Calculated properties

ThSr2O4 [Pbam, no. 55] was studied in hybrid DFT (HSE06), where its calculated Eg^dir equals 4.99 eV.
A neutral missing S atom in tin(II) sulfide [Pnma, no. 62] (S-rich regime) was studied in HSE06+D3, where its formation energy equals 2.58 eV.
Within r2SCAN+rVV10, Te17Se12(100) [P1, no. 1] (remark: may be polar) is found to have a surface energy γ of 0.26 J/m^2.
Within DFT (r2SCAN), MnFe4Al3 [P4/mmm] is found to have a volume of 12.8 Å³/atom.
Ni6Ho3Si2(110) [Im-3m, no. 229] was studied in DFT (r2SCAN), where its Ead (intact NH3, r2SCAN) equals -1.02 eV.
Within DFT (r2SCAN), AlZr2N MAX phase(10-10) (remark: on (10−10), next to Al and Zr) is found to have an E_ads(dissociated H2, adjacent fragments, r2SCAN) of -1.93 eV.
LaScGe3 [P63/mmc] was studied in DFT (r2SCAN), where its volume equals 22.3 Å³/atom.
Within DFT (r2SCAN), ReTa15Ag16O48 [R-3, no. 148] is found to have a site magnetic moment (max.) of 0.81 μB, a saturation magnetic polarisation Js of 0.00 T and an energy of the lowest non-ferromagnetic order relative to the ferromagnetic state of -10 meV per magnetic atom.
Y27GeB53 [P-6m2, no. 187] was studied in DFT (r2SCAN), where its calculated Eg equals 0.00 eV.
Within the study of doping limits (r2SCAN, against HSE06's band edges), SnZn2GeN4 [Pmn21, no. 31] is found to have an n-type Fermi-level pinning position below the conduction band edge of -0.32 eV, a p-type pinning level E_pin − E_VBM of 0.74 eV and a minimum of the electron and hole doping limits of -0.32 eV.
Within DFT (r2SCAN), Mo3KSe3(11-20) [P63/m, no. 176] is found to have a workfunction of 4.05 eV.
Within r2SCANh, SnHg8Mg7Si16As32 [I-4, no. 82] is found to have a ρ of 5.18 g/cm3 and a formation energy with respect to competing phases of 39 meV atom⁻¹.
Ti11La24GeO60 [Pm, no. 6] was studied in DFT (r2SCAN), where its volume equals 15.5 Å³/atom.
Zr2Sb2H [P-4m2, no. 115] was studied in r2SCAN+rVV10, where its net magnetization equals 0.00 μB/atom.
TaZr4N4 [I4/m, no. 87] was studied in DFT (r2SCAN), where its elongation of the equilibrium crystal shape equals 1, its Wulff shape flatness equals 1.02, its percentage of total facet area from the dominant form in the equilibrium morphology equals 62.8 %, its Wulff-averaged surface energy equals 1.75 J/m^2, its energy of formation of a 5 nm nanocrystal equals -1.458 eV atom⁻¹ and its sphericity of the equilibrium crystal shape equals 0.82.
Ru16FeSi15 [Fm-3m, no. 225] was studied in DFT (r2SCAN), where its net magnetization equals 0.00 μB/atom.
delafossite RhCuO2(01-12) was studied in the study of adsorption in HSE06+D4 (starting from r2SCAN's structures), where its HSE06-D4 adsorption energy of H2O equals -1.20 eV, its HSE06-D4 adsorption energy of NH3 equals -1.71 eV and its E_ads(H2O) − E_ads(NH3) (HSE06+D4) equals 0.50 eV.
Within DFT (r2SCAN), AlY2Ge [Amm2, no. 38] is found to have a shear modulus of 56 GPa and a Young's modulus of 135 GPa.
Within r2SCAN+rVV10, Y4C2Cl5 [C2/m] is found to have an enthalpy of formation of -1.92 eV atom⁻¹.
MgZn4O5 [Cmc21] was studied in DFT (r2SCAN), where its volume equals 11.8 Å³/atom.
Within r2SCAN+rVV10, V3O2Te4 [C2/m, no. 12] is found to have a ρ of 5.42 g/cm3, a formation energy with respect to competing phases of 202 meV atom⁻¹, a cohesive energy per atom of 4.49 eV atom⁻¹ and a density of states at the Fermi level of 0.48 per eV per atom.
Ti12HgPb7O32 [Cm, no. 8] was studied in HSE06+D3, where its volume equals 13.2 Å³/atom.
ZnPtHf [Pnma, no. 62] was studied in DFT-PBEsol, where its shear modulus equals 29 GPa and its Young's modulus equals 81 GPa.
Within DFT (r2SCAN), Pr2N [R-3m, no. 166] (remark: 4f moments left out) is found to have a net magnetization of 0.23 μB/atom.